Simulation summary

At the HSE03 level, L12 TiAl3 (Pm-3m) shows a lowest ω_opt(Γ) (< 0 if imaginary) of 266.4 cm-1.

At the r²SCAN level, KAlTe2 (I-42d) shows a lowest ω_opt(Γ) (< 0 if imaginary) of 36.55 cm-1, a mean high-frequency relative permittivity of 5.122, a directionally averaged long-wavelength refractive index of 2.263 and a birefringence Δn (ne − no) of -0.083.

At the GGA-PBEsol level, cubic intermetallic ScCu4Ga (F-43m) shows a lowest ω_opt(Γ) (< 0 if imaginary) of 82.14 cm-1.

At the r²SCAN level, tetragonal Cl2FRb (P4/mmm) shows a lowest ω_opt(Γ) (< 0 if imaginary) of 56.86 cm-1, a mean high-frequency relative permittivity of 2.913, a directionally averaged long-wavelength refractive index of 1.707 and a birefringence Δn (ne − no) of 0.738.

According to HSE06, CsKPdC2 (P3m1) (on the lattice of RbKPdC2) has a lowest ω_opt(Γ) (< 0 if imaginary) of 40.44 cm-1.

According to r²SCAN, rhombohedral strontium telluride (Sr4Te3) (R-3m) (-1% uniaxial strain along [11-20]) has a lowest ω_opt(Γ) (< 0 if imaginary) of 37.74 cm-1.

At the r2SCAN+rVV10 level, triclinic Br2ClIn (P1) shows a lowest ω_opt(Γ) (< 0 if imaginary) of 58.92 cm-1.

At the GGA-PBEsol level, tetragonal intermetallic ScZrZnCd (I4/mmm) shows a lowest ω_opt(Γ) (< 0 if imaginary) of 82.61 cm-1.

At the r²SCAN level, kesterite copper zinc germanium sulfide shows a lowest ω_opt(Γ) (< 0 if imaginary) of 80.75 cm-1, an average κL at 300 K of 8.465 W m-1 K-1, a lattice contribution to the thermal conductivity normal to the c axis at 300 K of 8.361 W m-1 K-1, a lattice thermal conductivity κL along c at 300 K of 8.673 W m-1 K-1 and a direction-averaged lattice contribution to the thermal conductivity at 300 K with every element isotopically pure of 8.549 W m-1 K-1.

At the r²SCAN level, monoclinic H2Rb2S (C2/c) shows a lowest ω_opt(Γ) (< 0 if imaginary) of 33.58 cm-1, a mean high-frequency relative permittivity of 3.116 and a directionally averaged long-wavelength refractive index of 1.765.

According to HSE06, orthorhombic AlBNP (Pmm2) (-3% biaxial strain in the (010) plane, other dimensions held) has a lowest ω_opt(Γ) (< 0 if imaginary) of 287.2 cm-1.

At the HSE06 level, trigonal titanium tantalum gallium nitride (Ti3TaGa2N2) (P3m1) shows a lowest ω_opt(Γ) (< 0 if imaginary) of 84.01 cm-1.